r2SCAN meta-GGA predicts that the Ru-Ni-Ir-Co compound Ru5Ni3Ir3Co (space group Imm2) has a density of states within about 0.4 eV of the Fermi level of 1.114 states/eV per atom, a spin polarisation near the Fermi level of -7.60 %, a largest spin moment on one atom of 1.970 μB and an energy of mixing from Ru5Ir6Co and Ru5Ni6Co in the Immm structure of -1.321 meV/atom.

HSE06 hybrid DFT gives Ti2W (space group P-3m1) a density of states within about 0.4 eV of the Fermi level of 1.043 states/eV per atom.